Within r2SCAN on HSE06 geometries, the (N_i + N_i) complex in 4H-SiC in P63mc (4H polytype, charge -1, spin 1/2, about C1 symmetry, nucleus: C with 4 Si at 1.82 to 1.94 Å, 2.36 Å from the atom with the most spin) (remark: this charge is never the stable one; in a test radical the isotropic part was over 25% off the all-electron value) is found to have an isotropic ¹³C hyperfine coupling constant of 51.0 MHz and an anisotropic ¹³C HFC A_aniso (A∥ = A_iso + 2A_aniso) of 6.40 MHz.